## amorphous InGaZnO4, Ga atom (bonded to 4 O; 2.35 Å from the defect) at interstitial H (charge +1; as a hydroxyl; nearest metals Ga at 2.4 Å, Zn at 2.5 Å, In at 2.7 Å, Ga at 2.8 Å and In at 3.1 Å)
r2SCAN meta-GGA results
remark: such values missed their lab check; a learned potential made the glass
quadrupole interaction constant C_Q of the ⁷¹Ga nucleus: 22.3 MHz
electric-field-gradient (EFG) asymmetry η: 0.71